Computed values

Q: What does r2SCAN meta-GGA give for a Ga dangling bond (backed by three As) with added H near the interface of HfO2 on GaAs(110) (0.9 Å into the GaAs from interface 1, the upper (110) face of GaAs against HfO2) (remark: one site in one model; shallow levels aren't counted; a lower structure may be missing)?
A: The stable charge state across the GaAs band gap is 0.00 e.